DFT results

Q: What does SOGGA give for SrGeCl6 (R-3m) (remark: doubtful: it relaxed to a cell whose proportions differ from the given one's by over 8%)?
A: The ε∞ (isotropic average) is 3.018 and the directionally averaged long-wavelength refractive index is 1.737.

Task: estimate the SG4 result for Cs2CeI6 (P-3m1, no. 164) (remark: doubtful).
Answer: ε∞ (isotropic average) 4.743 and directionally averaged long-wavelength refractive index 2.178

Q: What does DFT-PBEsol give for Zr2N2O (Cmc21, no. 36) (at the lattice parameters of Ti2N2O) (remark: doubtful)?
A: The ε∞ (isotropic average) is 8.423 and the directionally averaged long-wavelength refractive index is 2.902.

Task: estimate the DFT-PBEsol result for ordered Cs2CuP0.5Sb0.5 (Amm2, no. 38) (remark: doubtful).
Answer: ε∞ (isotropic average) 7.338 and directionally averaged long-wavelength refractive index 2.709

Measurements on HfTiO4 (orthorhombic, Pbcn) find a refractive index of 2.08 (film, at 550 nm, as deposited, XPS Hf:Ti 0.48:0.52).
Q: What does DFT-PBEsol give for HfTiO4 (P-421m) (+1.6% biaxial strain in the (001) plane)?
A: The ε∞ (isotropic average) is 6.089, the directionally averaged long-wavelength refractive index is 2.468 and the ne − no is 0.163.

Q: What does DFT-PBEsol give for Ag3BrI2 (Imm2) (remark: doubtful)?
A: The ε∞ (isotropic average) is 5.484 and the directionally averaged long-wavelength refractive index is 2.342.

Task: estimate the DFT (LDA) result for 4H-germanium carbide (uniaxial strain ∥ [0001]: -1.5%).
Answer: ε∞ (isotropic average) 7.930, directionally averaged long-wavelength refractive index 2.816 and ne − no 0.000

Q: What does DFT-PBEsol give for Al3PAsSb (P3m1, no. 156) (remark: doubtful)?
A: The ε∞ (isotropic average) is 10.18 and the directionally averaged long-wavelength refractive index is 3.191.

Q: What does PBEsol+D4 give for double perovskite Ba2MgUO6 (under biaxial strain of +3% in the (111) plane, other dimensions fixed)?
A: The ε∞ (isotropic average) is 4.334, the directionally averaged long-wavelength refractive index is 2.082 and the ne − no is -0.007.

Task: estimate the DFT-PBEsol result for Al8N7As (Fmm2, no. 42) (remark: doubtful).
Answer: ε∞ (isotropic average) 5.736 and directionally averaged long-wavelength refractive index 2.395

Q: What does DFT-r2SCAN give for tin nitride (Pnma, no. 62) (remark: doubtful)?
A: The ε∞ (isotropic average) is 8.583 and the directionally averaged long-wavelength refractive index is 2.930.

Q: What does r2SCAN+D3(BJ) give for LuBiO4 (P21/c, no. 14) (remark: doubtful)?
A: The ε∞ (isotropic average) is 5.663 and the directionally averaged long-wavelength refractive index is 2.380.